Simulation summary

At the r2SCAN on r2SCAN+rVV10 geometries level, the reaction Si-H + NH3 → Si-NH2 + H2 of one molecule with one Si-H bond in amorphous SiCN:H with a hydrogen content of 39 at.% (simulation cell Si36N22C28H54) (one 1.49 Å bond chosen for a low-energy saddle point, first coordination shell 1 H + 1 N + 2 C around the attacked Si and 1 Si around the leaving H) (remark: not checked against measurements; the glass is a bond-switching model) shows a pre-reactive complex energy relative to the separated reactants (free molecule and empty glass) of -0.38 eV.
According to r2SCAN on r2SCAN+rVV10 geometries, the reaction Si-CH3 + HCl → Si-Cl + CH4 of one molecule with one Si-CH3 bond in organosilicate glass (SiCOH) with one methyl group to three Si (modelled as Si30C10O55H30) (at one 1.84 Å bond picked as typical, with the attacked Si bonded to 3 O and 1 C, and the leaving C to 3 H and 1 Si at angles of 107°, 113° and 114° to the bond) (remark: not checked against measurements; the glass is a bond-switching model) has a pre-reactive complex energy relative to the separated reactants (free molecule and empty glass) of -0.22 eV.
According to PBE0-D3(BJ) on r2SCAN+rVV10 geometries, the reaction Si-O + H2O → Si-OH + H-O of one molecule with one Si-O bond in BSG oxide with a 4:15 B-to-Si atomic ratio (simulation cell Si30B8O72) (attack on Si bonded to 4 O, cleaving one typical 1.62 Å bond to O that bridges 2 Si at 136°) (remark: not checked against measurements; the glass is a bond-switching model) has a pre-reactive complex energy relative to the separated reactants (free molecule and empty glass) of 0.03 eV.
According to r2SCAN on r2SCAN+rVV10 geometries, the reaction Si-N + HF → Si-F + H-N of one molecule with one Si-N bond in a-SiBCN (8 at.% H, Si28B24N54C8H10 supercell) (one typical site with d(Si–N) = 1.74 Å, CN(attacked Si) = 4 N, CN(leaving N) = 1 B + 2 Si, angles at N = 116° and 121° to this bond) (remark: not checked against measurements; the glass is a bond-switching model; other bonds change too; this glass's gap and easiest reactions may be those of defects) has a pre-reactive complex energy relative to the separated reactants (free molecule and empty glass) of 0.28 eV.
At the rev-vdW-DF2 on r2SCAN+rVV10 geometries level, the reaction Si-O + H2O → Si-OH + H-O of one molecule with one Si-O bond in organosilicate glass (SiCOH) with 25% of the bridging O atoms replaced by CH2 (Si32C16O48H32 supercell) (attack at the Si of one SiO3C1 unit, 1.63 Å bond picked for low saddle-point energy, leaving O shared by 2 Si with a bridging angle of 138°) (remark: not checked against measurements; the glass is a bond-switching model) shows a pre-reactive complex energy relative to the separated reactants (free molecule and empty glass) of -0.50 eV.
At the PBE0-D3(BJ) on r2SCAN+rVV10 geometries level, the reaction Si-O + NH3 → Si-NH2 + H-O of one molecule with one Si-O bond in a-SiO2 with OH:Si = 1:6 (Si36O75H6 cell) (attack on Si bonded to 4 O, cleaving one typical 1.61 Å bond to O that bridges 2 Si at 156°) (remark: not checked against measurements; the glass is a bond-switching model) shows a pre-reactive complex energy relative to the separated reactants (free molecule and empty glass) of -0.29 eV.
According to rev-vdW-DF2 on r2SCAN+rVV10 geometries, the reaction Si-O + CH3OH → Si-OCH3 + H-O of one molecule with one Si-O bond in a-SiO2 (for one 1.63 Å Si–O bond chosen for its low-energy transition state, attacked Si coordinated by 4 O, leaving O by 2 Si, Si–O–Si angle 125°) (remark: not checked against measurements; a learned potential made the glass) has a pre-reactive complex energy relative to the separated reactants (free molecule and empty glass) of -0.17 eV.
At the rev-vdW-DF2 on r2SCAN+rVV10 geometries level, the reaction Zn-O + H2O → Zn-OH + H-O of one molecule with one Zn-O bond in a-InGaZnO4 (one 2.05 Å bond, chosen for its low-lying saddle point, between the attacked Zn (bonded to 4 O) and the leaving O (bonded to 2 Ga and 2 Zn, at 99°, 113° and 126° to the bond)) (remark: not checked against measurements; a learned potential made the glass; other bonds change too; the search is unsure in glasses with a metal) shows a pre-reactive complex energy relative to the separated reactants (free molecule and empty glass) of -0.98 eV.
According to PBE0-D3(BJ) on r2SCAN+rVV10 geometries, the reaction P=O + HF → P(F)-OH of one molecule with one P=O bond in phosphosilicate glass (PSG) with P:Si = 1:8 (Si32P4O74 model) (representative site with d(P=O) = 1.45 Å, nearest-neighbour O at 1.45, 1.55, 1.55 and 1.59 Å from the attacked P, =O atom bound to 1 P) (remark: not checked against measurements; the glass is a bond-switching model) has a pre-reactive complex energy relative to the separated reactants (free molecule and empty glass) of -0.63 eV.
According to rev-vdW-DF2 on r2SCAN+rVV10 geometries, the reaction Si-N + H2 → Si-H + H-N of one molecule with one Si-N bond in a-Si3N4 (for cleavage of one 1.79 Å bond selected for a low transition-state energy, where the attacked Si has 4 N neighbors and the departing N has 3 Si neighbors, with angles of 108° and 123° to the bond at that N) (remark: not checked against measurements; a learned potential made the glass) has a pre-reactive complex energy relative to the separated reactants (free molecule and empty glass) of 0.89 eV.
According to r2SCAN+rVV10, the reaction Si-N + NH3 → Si-NH2 + H-N of one molecule with one Si-N bond in a-Hf2Si2O5N2 (one representative scissile bond of 1.69 Å making angles of 120° and 151° at N, first shells: 2 O and 2 N around the attacked Si, 3 Si around the leaving N) (remark: not checked against measurements; a learned potential made the glass; other bonds change too; the search is unsure in glasses with a metal) has a pre-reactive complex energy relative to the separated reactants (free molecule and empty glass) of -1.62 eV.
At the r2SCAN on r2SCAN+rVV10 geometries level, the reaction Si-C + H2O → Si-OH + H-C of one molecule with one Si-C bond in a-SiC:H (42 at.% H, Si40C44H60) (at a representative 1.9 Å Si–C bond, with the attacked Si coordinated by 4 C, and the leaving C by 2 H and 2 Si at 106°, 108° and 109° to that bond) (remark: not checked against measurements; the glass is a bond-switching model) shows a pre-reactive complex energy relative to the separated reactants (free molecule and empty glass) of -0.07 eV.